[r2SCAN] CsMoO₄Rb in P2₁/m, monoclinic: energy of formation = -2.3 eV/atom
[r²SCAN+rVV10] Ba₂LaSe₄Sr in P2/m, monoclinic: energy of formation = -2.3 eV/atom